Simulation summary

Tl2SrSb4Si4O20 (space group P-31m), temperature: 300 by Boltzmann equation in r2SCAN+rVV10 => r2SCAN+vdW average phonon linewidth-to-frequency ratio at 300 K 1.3 %
CsInTe2 (space group C2/c), temperature: 300 by Boltzmann equation in r2SCAN+rVV10 => r2SCAN+vdW average phonon linewidth-to-frequency ratio at 300 K 18.6 %
Cd4SiAs4 (space group P21), temperature: 300 by Boltzmann equation in r2SCAN+rVV10 => r2SCAN+vdW average phonon linewidth-to-frequency ratio at 300 K 11.5 %
VO(OH) (space group Cmc21), temperature: 300 by Boltzmann equation in r2SCAN+rVV10 => r2SCAN+vdW average phonon linewidth-to-frequency ratio at 300 K 1.3 %, relative coherence contribution to the lattice thermal conductivity at 300 K (BTE, r2SCAN) 1.03 %